Compound & Case & Functional & Remark & avg. ICOHP(Ag–Ag) of intact backbonds before modification (lifted surface Ag bound to 2 added O) [eV] & Modified-surface mean ICOHP for the intact backbonds to Ag at a lifted surface Ag atom that binds 2 of the introduced O atoms [eV] \\
\hline
bare Ag(111) following oxygen adsorption, 27.8 × 10¹⁴ cm⁻² O added & 0.86 nm² cell & r2SCAN+rVV10 & a rebuilt layer, which a real surface needn't reach; from a provisional projection; the slab may be too thin & -0.61 & -0.28 \\